formula  space group  case  theory  remark  result
K3(SeO4)F  I4/mcm, No. 140  free holes  HSE06 + spin-orbit coupling  -  S (600 K, doping 1e+18 cm⁻³) 821 μV K⁻¹; S (600 K, doping 1e+19 cm⁻³) 622 μV K⁻¹; S (600 K, doping 1e+20 cm⁻³) 424 μV K⁻¹; S (600 K, doping 1e+21 cm⁻³) 225 μV K⁻¹
CuIn2AsTe2  I-4m2  -  r²SCAN+rVV10  -  αV/3 at 100 K 4.2 ppm/K; αV/3 at 200 K 6.6 ppm/K; αV/3 at 300 K 7.2 ppm/K; αV/3 at 400 K 7.4 ppm/K; αV/3 at 500 K 7.5 ppm/K; αV/3 at 700 K 7.6 ppm/K
Cs2UO2Br4  P21/c  electrons  HSE06 + spin-orbit coupling  The electrons are so heavy that they may hop rather than move in bands, which the calculation assumes  S (600 K, doping 1e+18 cm⁻³) -763 μV K⁻¹; S (600 K, doping 1e+19 cm⁻³) -564 μV K⁻¹; S (600 K, doping 1e+20 cm⁻³) -365 μV K⁻¹; S (600 K, doping 1e+21 cm⁻³) -156 μV K⁻¹
YWN3  P21/m  -  HSE06 hybrid DFT  -  high-frequency relative permittivity 6.13; refractive index n 2.48; optical anisotropy Δn 0.270; below-bandgap Fresnel reflectance 0.180; clamped-ion polarisability 11.8 Å³ per formula unit
InOCl  Pmmn  electrons  r²SCAN + spin-orbit coupling  -  S (900 K, doping 1e+18 cm⁻³) -505 μV K⁻¹; S (900 K, doping 1e+19 cm⁻³) -309 μV K⁻¹; S (900 K, doping 1e+20 cm⁻³) -134 μV K⁻¹
GaCr4Se8  F-43m, No. 216  600 K  r2SCAN meta-GGA  -  frequency below which phonons contribute 50% of κL in 100 nm grains 48 cm-1; frequency below which phonons contribute 90% of κL in 100 nm grains 109 cm-1
Li7NbO6  R3, No. 146  -  r2SCAN meta-GGA  -  average phonon frequency of the Li atoms 440 cm-1; average phonon frequency of the Nb atoms 245 cm-1; average phonon frequency of the O atoms 415 cm-1
Mn2Ga2Se5  P-3m1  -  r²SCAN+rVV10  -  average phonon frequency of the Mn atoms 136 cm-1; average phonon frequency of the Ga atoms 172 cm-1; average phonon frequency of the Se atoms 142 cm-1